First-principles data

Crystal & Symmetry & Case & Method & Remark & Result \\
\hline
Al₄CdP₄Te & No. 160 & - & DFT (LDA) & - & formation energy -0.49 eV/atom \\
Cd3Zn2S4Te & Imm2 & - & optPBE-vdW & - & computed band gap 0.29 eV \\
strontium hexafluorozirconate & No. 225 & - & r²SCAN0 & - & computed band gap 10.63 eV \\
CaPt₃SrZn & No. 160 & - & DFT-r2SCAN & - & volume 19.1 Å³/atom \\
BeBrI₃Zn & No. 1 & - & LAK & doubtful: it includes the strain energy of another functional's geometry & energy of mixing from BeZnI4 and BeZnBr4 in the I222 structure 4.078 meV/atom \\
AlGa₂InP₄ & No. 160 & using the InGa₂AlAs₄ cell parameters & DFT-r2SCAN & - & mean distance to the nearest neighbour 2.467 Å; mean distance from the P site to its 4 nearest neighbours 2.506 Å \\
AgIn₄ & No. 12 & - & DFT-PBEsol & - & formation energy 0.02 eV/atom \\
Al8AsN7 & F-43m & - & DFT-PBEsol & - & bulk modulus 168 GPa \\
AgAu₂Zn & No. 123 & - & LAK & - & density of states within about 0.2 eV of the Fermi level 0.258 states/eV per atom \\
CHf₂N & No. 59 & - & r²SCAN+SOC & - & volume 12.0 Å³/atom \\
GePd₂Y₂ & No. 71 & - & SCAN & - & density of states within about 0.2 eV of the Fermi level 0.565 states/eV per atom \\
OsP4 & C2221 & - & DFT (LDA) & - & lowest optical phonon at the zone centre (negative if imaginary) 131.3 cm⁻¹ \\